Al-site Mo at the coincidence interface of NiAl(110) on O-terminated α-quartz SiO2(0001), substituting for Al 3.2 Å from the interface plane, one solute atom per 1.74 nm², matched at 15:8 surface cells, rotated by 30°, SiO2 strained by 2.9% and 0.8% by DFT (r2SCAN) (remark: not checked against measurements; an idealized interface, with no sites tried inside the SiO2; the partner has distorted) => bulk-to-segregation-site energy difference for the solute, substitutional in bulk NiAl as reference (negative = exothermic segregation) -0.50 eV
hafnium(III) nitride (HfN) (space group Fm-3m, cubic), Mg interstitial defect by optB86b-vdW on r2SCAN geometries (remark: not checked against measurements) => solution energy of Mg relative to bulk Mg 9.54 eV
a 3-layer stack of WS2 in AbA BcB CbC stacking, sites lettered from the bottom, anions in capitals by optB86b-vdW (remark: not checked against measurements; this method probably binds layers somewhat too strongly) => interlayer binding energy per van der Waals gap 25.15 meV/Å²
Al(CH3CH(CH2)CH3)2(Me-amd) on Al/Ru-terminated RuAl(110), Me-amd: N,N'-dimethylacetamidinate by detailed balance with unit sticking on rev-vdW-DF2 (remark: this method missed its lab check on binding energies) => log10 of the desorption rate constant in s⁻¹ at 200 °C -6.5, log10 of the desorption rate constant in s⁻¹ at 300 °C -1.5, log10 of the desorption rate constant in s⁻¹ at 400 °C 1.9
Ir(111)-(2×2) with 0.25 ML of O in fcc sites, Ir atom (bonded to 9 C) of intact adsorbed (1,5-cyclooctadiene)(ethylcyclopentadienyl)iridium, adsorbate coverage of 0.98 per nm² by r2SCAN ΔSCF on r2SCAN+rVV10 geometries (remark: its lab check passed, but had no case like this; less sure for a transition metal in a compound) => Ir 4f7/2 BE (vs. EF, one-point calibration to experiment) 61.59 eV, Ir 4f7/2 core-level shift with respect to the substrate line 0.78 eV, ΔBE_initial(Ir 4f7/2) vs. substrate peak -0.69 eV, core-hole screening contribution to the Ir 4f7/2 BE shift relative to the substrate signal 1.47 eV
amorphous oxide of Ga and Zn in the atomic ratio 1:2, Zn atom (with a share of the trapped electrons; neighbours O at 2.08 and 2.21 Å; H at 1.69 Å; nearest metal Ga at 2.52 Å; 1.36 Å from the defect) at an O vacancy holding one H (charge -1; as H on metal; the missing O was bonded to 1 Ga and 2 Zn; nearest metals Zn at 1.4 Å, Ga at 1.6 Å, Zn at 2.3 Å, Zn at 3.2 Å and Zn at 3.3 Å) by DFT (r2SCAN) (remark: such values missed their lab check; a learned potential made the glass; metals trap two of the electrons, and in HSE06 such forms are almost never as stable as charge +1) => C_Q (e²qQ/h) of ⁶⁷Zn 24.6 MHz, η (EFG) 0.69
dissociation of adsorbed SiH4 into adsorbed SiH3 and H on the Ni-covered, Si-terminated NiSi2(111) surface (15.6 Ni nm⁻²), 1.15 nm² surface supercell by RPBE//rev-vdW-DF2 (remark: not checked against measurements) => ΔE_rxn (species adsorbed separately) -0.11 eV
N2O(ad) → NO(ad) + N(ad) on Cp/Ru(0001) (Cp precoverage 1.9 × 10¹⁴ cm⁻²), 1.59 nm² surface supercell by optB88-vdW//rev-vdW-DF2 (remark: not checked against measurements) => ΔE_rxn (species adsorbed separately) -2.01 eV
a 6-atom Ag cluster on hydroxylated monoclinic HfO2(-111), with 2.3 terminal OH and 2.3 bridging OH per nm², lowest form found, unreacted with the surface by DFT-PBEsol (remark: the same calculation in r2SCAN+rVV10 missed its lab check) => Eb = [n E_adatom/slab − E_cluster/slab − (n − 1) E_slab]/n 1.31 eV, energy required to detach a single atom from the cluster onto the bare surface as an isolated adatom 1.94 eV, energy per atom relative to the bulk metal 1.13 eV, average energy per atom needed to remove all atoms of the cluster from the surface to vacuum as free atoms 1.96 eV, ΔE of fission into supported clusters of size 4 and 2 1.13 eV, ΔE of fission into supported clusters of size 3 and 3 2.11 eV
w-AlN(0001) capacitor (V(111) electrodes, shorted, V = 0), 8 cation planes thick, bcc V strained to fit the film, abrupt single-domain model, planes counted from the interface that the polarization points away from by r2SCAN+rVV10 (remark: not checked against measurements; an electrode reconstructed) => avg. cation Bader charge, cation plane no. 7 2.40 e, avg. cation Bader charge, cation plane no. 8 1.94 e
sphalerite zinc monoselenide, Zn-site Li complexed with a missing Se atom, charge -1, atom: Li with 3 Se at 2.47 Å, part of the defect by r2SCAN ΔSCF (remark: such values missed their lab check, which had only other elements) => Li 1s core-level binding energy shift relative to substitutional Li on the Zn site in charge state -1 0.89 eV, initial-state term of ΔEB(Li 1s) (reference: Li on the Zn site, defect charge -1) 0.80 eV, final-state contribution to the Li 1s core-level shift relative to Li on the Zn site in charge state -1 0.09 eV
elemental tantalum (Ta) (space group Im-3m, cubic), kink in the [1-11]-directed step bounding the (110) terrace, Ta atom with coordination number 11 (cutoff 3.41 Å) on the unreconstructed (15 10 -3) vicinal surface, kink spacing 10.4 Å, terrace width 9.1 Å by DFT-PBEsol => outward relaxation perpendicular to the vicinal surface relative to the bulk-terminated position 0.01 Å, mean bond strain with respect to the bulk crystal -0.1 %, εd − EF (occupied states only) -1.57 eV
diamond-cubic Ge (space group Fd-3m), Bi on Ge's site next to C on Ge's site, at the measured lattice, charge 0, spin 1/2, about C3v symmetry, nucleus: C with 3 Ge at 2.03 to 2.04 Å and 1 Bi at 2.56 Å, part of the defect and with the most spin by PBEsol on HSE06 geometries => ¹³C isotropic hyperfine parameter a_iso 118 MHz, dipolar part of the ¹³C hyperfine interaction, (A∥ − A_iso)/2 19.4 MHz, ∫(ρ↑ − ρ↓) dV over the atom's Voronoi cell 0.233 electrons
amorphous oxide of Ga and Zn in the atomic ratio 1:1, O atom (of a hydroxyl; neighbours Ga at 1.83 Å (which has 4 O), Zn at 2.00 Å (4 O); H at 1.035 Å; 1.04 Å from the defect) at interstitial H (charge +1; as a hydroxyl; nearest metals Ga at 2.3 Å, Zn at 2.3 Å, Ga at 2.4 Å, Ga at 2.6 Å and Zn at 2.8 Å) by r2SCAN with a full core hole (remark: such values missed their lab check; a learned potential made the glass) => O K-edge absorption onset shift relative to the same atom without the defect 1.72 eV, O K-edge XAS centroid shift vs. the same atom in the defect-free structure 0.95 eV
clean AlN(10-10), reaction Mg(C5H5)2(g) → MgC5H5* + C5H5* (dissociative adsorption; MgC5H5 goes to the Al atom and C5H5 to the N atom) at two top atoms that face each other across a trough (bare Al and bare N), 1.23 nm² cell by ωB97M-V//r2SCAN+rVV10 (remark: not checked against measurements) => E_ads before reaction (negative = bound) -3.60 eV
antipolar orthorhombic (Pbca) ZrO2 doped with 6.25 cat.% Er, charge-compensated by oxygen vacancies on 1.56% of the O sites, in-plane lattice fixed to the polar phase's (001) plane at +2% biaxial strain, most stable orientation of this phase, one Zr30Er2O63 special quasirandom structure by DFT-PBEsol (remark: not checked against measurements) => pseudocubic short-axis length 4.960 Å, intermediate pseudo-cubic cell parameter 5.166 Å, longest edge of the pseudocubic cell 5.370 Å
gas-phase formation of Al(CH3O)3 and CH4 from Al(CH3O)2(CH3) and CH3OH by protonolysis by transition-state theory with Eckart tunneling on ωB97M-V//ωB97X-D3(BJ) (remark: this method missed its lab check on rates; overstated, as the saddle lies below the reactants) => log₁₀[k∞(100 °C)/(cm³ molec⁻¹ s⁻¹)] -13.5, log₁₀[k∞(200 °C)/(cm³ molec⁻¹ s⁻¹)] -13.7, log₁₀[k∞(300 °C)/(cm³ molec⁻¹ s⁻¹)] -13.8, log₁₀[k∞(400 °C)/(cm³ molec⁻¹ s⁻¹)] -13.8
a-SiO2 terminated by OH at an areal density of 4.1 nm⁻², band of the O-H stretch of weakly hydrogen-bonded OH bonded to Hf and Si (one mode per cell) at the reacting site before the step O-H* + (O)2HfCl2* → (O)3HfCl* + HCl (earlier: HfCl4 binds at O-H and loses Cl as HCl, then the grafted group loses Cl as HCl to another O-H), 1.5 nm² supercell by r2SCAN+rVV10 (remark: such values missed their lab check in r2SCAN+rVV10; one small patch, and a learned potential made the glass) => harmonic vibrational wavenumber ν̃ 3646 cm⁻¹, harmonic band position after H → D exchange 2654 cm⁻¹
amorphous oxide of Ga and Zn in the atomic ratio 1:5, O atom (bonded to 4 Zn; 3.15 Å from the defect) at an O vacancy (charge 0; the missing O was bonded to 1 Ga and 2 Zn; nearest metals Ga at 1.5 Å, Zn at 1.5 Å, Zn at 2.2 Å, Zn at 3.2 Å and Zn at 3.6 Å) by LAK on r2SCAN geometries (remark: such values missed their lab check; a learned potential made the glass) => electric quadrupole coupling constant C_Q of the O-17 nucleus 2.64 MHz
amorphous multicomponent oxide with In, Ga and Zn cations in a mole ratio of 1:1:2, O atom (bonded to 2 In, 1 Ga and 1 Zn at 1.88 to 2.22 Å), quenched sample no. 7, free of defects by DFT (r2SCAN) (remark: such values missed their lab check; a learned potential made the glass) => electric quadrupole coupling constant C_Q of the O-17 nucleus -2.05 MHz, η (EFG) 0.56
amorphous GeSe2, one triplet O2 molecule, at one cell's lowest site, centred 3.32 Å from the nearest atom of the undisturbed glass, closest contact O to Se 3.17 Å, at rest by r2SCAN+rVV10 (remark: a learned potential made the glass; the search can miss sites where the gas takes an electron or reacts) => harmonic wavenumber ν̃ of the highest-frequency guest mode in a rigid glass matrix 1560 cm⁻¹, 2nd highest harmonic frequency of the guest (host atoms fixed) 110 cm⁻¹, 3rd largest harmonic wavenumber of the guest species with the host immobilized 100 cm⁻¹, 4th highest harmonic eigenfrequency of the guest with the glass immobilised 70 cm⁻¹, 5th highest harmonic eigenfrequency of the guest with the glass immobilised 60 cm⁻¹, 6th highest harmonic eigenfrequency of the guest with the glass immobilised 40 cm⁻¹
amorphous In-Zn oxide (In:Zn = 5:1), O atom (bonded to 3 In; 3.30 Å from the defect) at an O vacancy holding one H (charge -1; as H on metal; the missing O was bonded to 3 In; nearest metals In at 1.7 Å, In at 1.9 Å, In at 2.3 Å, Zn at 3.0 Å and In at 3.8 Å) by DFT (r2SCAN) (remark: such values missed their lab check; a learned potential made the glass; it may ionize in a larger cell; metals trap two of the electrons, and in HSE06 such forms are almost never as stable as charge +1; the sign means little, as η is near 1) => electric quadrupole coupling constant C_Q of the O-17 nucleus -4.74 MHz, η (EFG) 0.95
carbon (C) (space group Fd-3m, cubic), substitutional Gd dopant, neutral charge state, 1 unpaired electron, defect concentration 1 × 10²⁰ cm⁻³, T = 300 K, RTA by r2SCAN + T-matrix and Boltzmann transport (remark: this method missed its lab check; leaves out scattering by the defect's spin or reorientation; the force constants are rough; its structure depends on the supercell's size) => cut-off frequency below which phonon modes account for 50% of the lattice heat conduction 14 THz, phonon mean free path at 50% cumulative thermal conductivity 78 nm
bare W(110) surface, C atom (bonded to 2 H and 2 C; C-C 1.52 Å) of intact adsorbed BuSH, adsorbate coverage of 0.88 per nm² by r2SCAN ΔSCF on r2SCAN+rVV10 geometries (remark: not checked against measurements; at best metastable, as a reacted form is lower; the hole is probably overscreened in this small cell; a charge-transfer final state, so the main line may lie higher) => core-level C 1s binding-energy shift (relative to C bonded to 2 H and 2 C in gaseous BuSH, 1.52 and 1.53 Å from its heavy neighbours, after adding the adsorbate-free surface's work function) -0.73 eV, final-state (screening) part of the C 1s shift (relative to C bonded to 2 H and 2 C in gaseous BuSH, 1.52 and 1.53 Å from its heavy neighbours, after adding the adsorbate-free surface's work function) -1.66 eV